Crystal & System & Functional & Remark & Si-29 contact hyperfine constant [MHz] & ²⁹Si anisotropic hyperfine parameter b (with A∥ = a + 2b) [MHz] \\
\hline
diamond cubic Si & antimony–vacancy defect pair (SbSi–VSi), charge 0, spin 1/2, about Cs symmetry, nucleus: Si with 3 Si at 2.34 to 2.35 Å, with the most spin & HSE & the ground state is unsure; the isotropic part lacks core polarization & -311 & -55.8 \\